Task: estimate the BEEF-vdW result for trigonal Hf4PtS6Se4 (P3m1, No. 156).
Answer: average electron effective mass 0.61 m_0

Q: What does DFT (PBEsol) give for rhombohedral scandium cadmium aluminum oxide ScCd3AlO6 (R3m, No. 160)?
A: The average electron effective mass is 0.24 m_0.

Q: What does r2SCAN meta-GGA give for VMnAl2 (F-43m) (remark: doubtful)?
A: The average electron effective mass is 0.54 m_0.

Q: What does r2SCAN+D3(BJ) give for rhombohedral Ag3NbSeTe3 (R3m, No. 160)?
A: The average electron effective mass is 0.34 m_0.

Task: estimate the PBEsol+D3(BJ)-ATM result for cubic CsTaF6 (caesium hexafluorotantalate) (Fm-3m, No. 225) (remark: doubtful).
Answer: average electron effective mass 6.79 m_0

Task: estimate the HSE12 result for AgCuZnSiSe4 (I-4).
Answer: average electron effective mass 0.16 m_0

Task: estimate the r2SCAN meta-GGA result for RaCaSe2 (R-3m).
Answer: average electron effective mass 0.42 m_0

Q: What does TASK give for rhombohedral NaO3At (R3c, No. 161)?
A: The average electron effective mass is 0.37 m_0.

Q: What does HSE06+D3(BJ) give for monoclinic In2Se2S (Cm, No. 8)?
A: The average electron effective mass is 0.14 m_0.

Task: estimate the r2SCAN meta-GGA result for orthorhombic Ca4TeSeF4 (Cmmm, No. 65) (remark: doubtful).
Answer: average electron effective mass 1.38 m_0

Task: estimate the r2SCAN+rVV10 result for rhombohedral Ti2SSeTe2 (R3m, No. 160).
Answer: average electron effective mass 0.98 m_0

Task: estimate the TPSS result for tetragonal sodium silver carbide NaAgC2 (P4/mmm, No. 123).
Answer: average electron effective mass 0.38 m_0

Q: What does HSE06 hybrid DFT give for monoclinic strontium lead telluride SrPb5Te6 (C2/m, No. 12)?
A: The average electron effective mass is 0.17 m_0.

Task: estimate the TASK result for tetragonal GeSi9 (I-4, No. 82) (remark: doubtful).
Answer: average electron effective mass 0.26 m_0

Task: estimate the r2SCAN meta-GGA result for orthorhombic Al6AsSb5 (Pmm2, No. 25).
Answer: average electron effective mass 0.24 m_0

Task: estimate the DFT (PBEsol) result for orthorhombic gallium aluminum indium phosphide Ga2Al2In3P7 (Imm2, No. 44) (remark: doubtful).
Answer: average electron effective mass 0.12 m_0

Task: estimate the DFT-LDA result for monoclinic Sc4Se3STe2 (C2, No. 5) (remark: doubtful: the gap is so narrow that the bands may be inverted).
Answer: average electron effective mass 0.39 m_0

Q: What does DFT (PBEsol) give for monoclinic LiC2S2 (C2/m, No. 12)?
A: The average electron effective mass is 0.54 m_0.

Task: estimate the DFT-LDA result for Al2STe2 (Imm2).
Answer: average electron effective mass 0.20 m_0

Task: estimate the r2SCAN meta-GGA result for trigonal RbK3SeSO6 (P3m1, No. 156).
Answer: average electron effective mass 1.86 m_0

Task: estimate the DFT-LDA result for monoclinic Na2MoO2S2 (C2/c, No. 15).
Answer: average electron effective mass 1.37 m_0

Task: estimate the SG4 result for orthorhombic potassium zirconium fluoride KZrF5 (Immm, No. 71) (remark: doubtful).
Answer: average electron effective mass 2.79 m_0

Q: What does r2SCAN+D3(BJ) give for monoclinic HSbS2 (C2/m, No. 12)?
A: The average electron effective mass is 0.41 m_0.

Task: estimate the r2SCAN+D3(BJ)-ATM+SOC result for monoclinic RbCdIrI4Cl2 (C2, No. 5).
Answer: average electron effective mass 1.62 m_0

Task: estimate the DFT (PBEsol) result for orthorhombic tin platinum oxide SnPtO4 (Fdd2, No. 43).
Answer: average electron effective mass 0.48 m_0

Q: What does DFT-LDA give for hexagonal potassium silver telluride KAgTe (P-6m2, No. 187) (remark: doubtful: the gap is so narrow that the bands may be inverted)?
A: The average electron effective mass is 0.06 m_0.

Task: estimate the TM result for MgHg3S4 (P-43m).
Answer: average electron effective mass 0.08 m_0

Q: What does DFT (PBEsol) give for rhombohedral silver indium bismuth chloride Ag2InBiCl6 (R3, No. 146)?
A: The average electron effective mass is 1.90 m_0.

Task: estimate the AM05 result for Li2YInSeS3 (Pm).
Answer: average electron effective mass 0.42 m_0

Task: estimate the rSCAN result for MgZnHfTiN4 (P2/m) (remark: doubtful).
Answer: average electron effective mass 0.54 m_0

Task: estimate the r2SCAN meta-GGA result for Cu2InAlTe4 (I-42m) (remark: doubtful).
Answer: average electron effective mass 0.10 m_0

Task: estimate the HSE06 hybrid DFT result for monoclinic In2GaAlSbAs2P (Cm, No. 8).
Answer: average electron effective mass 0.07 m_0